Calculated properties

Task: estimate the PBEsol against the same mixture relaxed again result for half-Heusler VRuSb (compare: mixture).
Answer: formation energy with respect to competing phases (PBEsol) 81 meV per atom

Task: estimate the HSE06 result for Na₂GeO₃ (Cmc2₁, orthorhombic).
Answer: calculated band gap 4.92 eV

Task: estimate the r2SCAN result for a (101̄)-oriented surface of CaLa₂TiO₆ (P2₁/c, monoclinic).
Answer: surface energy γ 1.09 J/m^2

Task: estimate the r2SCAN result for Co₇Al₃ (C2/m, monoclinic).
Answer: density 7.17 g cm⁻³, E_compound − E_competing phases 34 meV per atom, cohesive energy of the solid 4.67 eV/atom and DOS at the Fermi level 0.51 per eV per atom

Q: What does HSE06 give for MgMo₂O₆ (P2₁/c, monoclinic)?
A: The ε_∞ is 5.90, the lowest optical phonon frequency at Γ is 127 cm^-1 and the highest Γ-point phonon frequency including LO–TO splitting is 900 cm^-1.

Task: estimate the r²SCAN+rVV10 result for a (0001)-oriented surface of ilmenite-type TlSbO₃.
Answer: surface energy γ 0.14 J/m^2

Task: estimate the r2SCAN result for CaAg₂Ge₂ (I4/mmm, tetragonal).
Answer: bulk modulus B 74 GPa

Q: What does r2SCAN give for a (100)-oriented surface of MnFe₄ (Fmmm, orthorhombic)?
A: The surface energy γ is 1.99 J/m^2.

Task: estimate the r2SCAN result for Tm₄B₃C₄ (P1̄, triclinic).
Answer: average interband ε_2 from 800 to 2500 nm 8.0, spectrally averaged (700–1350 nm) volume-normalised absorption of a small nanosphere in water 12.5 μm² per μm³ and spectrally averaged (400–700 nm) volume-normalised absorption of a small nanosphere in water 14.4 μm² per μm³

Q: What does r²SCAN+rVV10 give for BaCdSbF (P4/nmm)?
A: The shear modulus μ is 24 GPa and the elastic modulus is 60 GPa.

Task: estimate the r2SCAN result for the (20-21) surface of Hf3Sn (P63/mmc).
Answer: surface energy γ 1.66 J/m^2

Q: What does linear response in PBEsol give for Sc5W2C7 (Cmmm)?
A: The electron-phonon coupling constant λ is 0.21.

Q: What does r2SCAN give for Ga2Sn2S5 (Pna21)?
A: The density is 4.09 g cm⁻³, the E_compound − E_competing phases is -6 meV per atom and the cohesive energy of the solid is 3.68 eV/atom.
Measurements on Ga2Sn2S5 (Pna21) find a density of 4.241 g/cm³ (orthorhombic, X-ray density).

Task: estimate the HSE06 result for K₂Mo₂O₇ (P1̄, triclinic).
Answer: calculated lowest direct bandgap 4.87 eV

Q: What does HSE06 give for Bi₂O₂Se (I4/mmm, tetragonal)?
A: The calculated lowest direct bandgap is 2.12 eV.

Q: What does r2SCAN give for Y₂Os₃B₅ (C2, monoclinic)?
A: The magnetic moment is 0.00 μ_B/atom.

Q: What does r²SCAN, from the Fermi surface give for W₃Al₂Si₄ (C2, monoclinic)?
A: The average plasma frequency ω_p is 2.80 eV.

Task: estimate the r2SCAN result for Mg₃Se₂S (Cmc2₁, orthorhombic).
Answer: magnetic moment 0.00 μ_B/atom

Task: estimate the G0W0 with spin-orbit coupling result for CaZn₃O₄ (Cm, monoclinic).
Answer: calculated band gap 3.40 eV

Task: estimate the r²SCANh, of the electrons alone, at long wavelengths result for Tb2MgTiO6 (P21/c).
Answer: double refraction 0.048 and refractive index 2.073

Task: estimate the r²SCAN+rVV10 result for cinnabar-type HgSe (P3₂21, trigonal).
Answer: formation energy from the elements -0.25 eV/atom
Measurements on HgSe (sphalerite, F-43m) find a formation enthalpy of -58.6 kJ/mol, or -0.304 eV/atom.

Q: What does the Bethe-Salpeter equation for an X-ray absorption spectrum (on r²SCAN's bands) give for DyVO4 (I41/amd)?
A: The Bethe–Salpeter O 1s photoabsorption cross section at the lowest-energy peak is 2.03 Mb.

Q: What does r²SCAN+rVV10 give for a (001)-oriented surface of PbSe₃ (P2₁/m, monoclinic)?
A: The surface energy γ is 0.20 J/m^2.

Q: What does PBEsol give for Ca3YZn4 (P4/mmm) (compare: mixture)?
A: The E_g (PBEsol) is 0.00 eV.

Task: estimate the HSE06 result for In₂AlAs₃ (I4̄m2, tetragonal).
Answer: maximum directional lattice thermal conductivity κ_lat at T = 300 K (BTE with HSE06 force constants) 22.62 W m⁻¹ K⁻¹

Task: estimate the HSE06 result for Ca₅Nb₄O₁₅ (P3̄c1, trigonal).
Answer: calculated band gap 4.68 eV

Q: What does Boltzmann equation in r²SCAN give for Mg₆Ge₂Si (Immm, orthorhombic)?
A: The wave-like tunneling fraction of the lattice thermal conductivity at 300 K from the Boltzmann transport equation with r2SCAN is 4.55 %, the r2SCAN Boltzmann-transport lattice thermal conductivity anisotropy (highest/lowest direction) at 300 K is 1.18, the 300 K lattice thermal conductivity (LTC) in the lowest-κ direction from r2SCAN Boltzmann transport calculations is 6.04 W m⁻¹ K⁻¹, the ⟨Γ/ω⟩ (phonon BTE, r2SCAN, 300 K) is 1.21 % and the r2SCAN direction-averaged lattice thermal conductivity κ_L at 300 K is 6.7 W m⁻¹ K⁻¹.

Q: What does r²SCAN+U give for Y₃VO₆ (Cmc2₁, orthorhombic) (remark: the magnetic order is undecided)?
A: The maximum local magnetic moment is 1.45 μ_B, the saturation magnetic polarisation J_s is 0.17 T and the magnetic energy difference ΔE = E_other − E_FM (lowest-energy other order) is 0.0 meV per magnetic atom.

Q: What does r²SCAN+U+rVV10 give for NH₄Cu₄(PO₃F)₄Cl (P4/nmm, tetragonal)?
A: The formation energy from the elements is -1.77 eV/atom.

Task: estimate the r²SCAN+U+rVV10 result for Tl₂CuAsO₄ (P2₁, monoclinic).
Answer: calculated lowest direct bandgap 1.92 eV

Task: estimate the r2SCAN result for HfZrRu₂ (Fm3̄m, cubic).
Answer: magnetic moment 0.00 μ_B/atom

Task: estimate the GIPAW in r²SCAN-L, on the structure from r²SCAN result for MgGeN₂ (I4̄2d, tetragonal).
Answer: δ(²⁵Mg) 69.9 ppm